Ga$_{12}$IrSc$_4$ (#229) | r²SCAN (remark: metallic, and in good metals electrons carry most of the heat) | bulk over shear modulus 1.77 | longitudinal sound speed 4.99 km/s | transverse sound speed 2.83 km/s | mean sound speed 3.15 km/s | Debye temperature 365 K | minimum lattice thermal conductivity 0.90 W/(m K)
C14H10Cl2N2O (P-1) | r2SCAN+rVV10 | nearest neighbours (H–N) 1.01 Å | nearest neighbours (C–H) 1.08 Å | nearest neighbours (C–O) 1.24 Å | nearest neighbours (C–N) 1.27 Å | nearest neighbours (C–C) 1.38 Å | nearest neighbours (C–Cl) 1.73 Å
MgNiSn4 (I4/mcm) | r²SCAN | electrons per atom (filled shells, Ni 3d) 8.9 | band centre from the Fermi level (filled shells, Ni 3d) -2.12 eV | electrons per atom (filled shells, Sn 5s) 1.6 | band centre from the Fermi level (filled shells, Sn 5s) -7.10 eV | electrons per atom (filled shells, Sn 5p) 2.7 | band centre from the Fermi level (filled shells, Sn 5p) -3.52 eV
Bi$_2$InAg (#123) | r2SCAN+rVV10 | permittivity at 633 nm (ε1) -6.8 | permittivity at 633 nm (ε2) 29